DFT results

At the rev-vdW-DF2 level, a subsurface F interstitial in TiSi(210) (Si/Ti termination) (axes b < c < a, the most weakly bound atom of an adsorbed layer of 5.1 F atoms/nm² (5 per cell), with the others left on the surface, most stable site 2.15 to 4.3 Å deep) shows a Δz of F from the topmost clean-surface atoms (positive outward) of -3.38 Å, a shortest F–Ti distance of 2.04 Å, a shortest F–Si distance of 2.11 Å, a distance between F and its nearest F neighbour in the adsorbed layer of 5.95 Å and a QTAIM charge of F of -0.90 e.